We ran AM05 on Ru₆PtNi₂ [P-3m1, trigonal] (on the lattice of Fe6PtNi2) and found that its calculated band gap is 0.00 eV.
When Hf₄Ru₅In [P4/mmm, tetragonal] is calculated with HSE06, the calculated band gap is 0.00 eV.
We ran r2SCAN on La2ZnIrO6 [P21/c] (at 5 GPa) (remark: doubtful: the gap is so narrow that the bands may be crossed or inverted) and found that its calculated band gap is 0.08 eV.
When Cu₄PbSiS₄Se₂ [Cm, monoclinic] (-1.2% biaxial strain in the (001) plane) is calculated with PBEsol, the calculated band gap is 0.00 eV.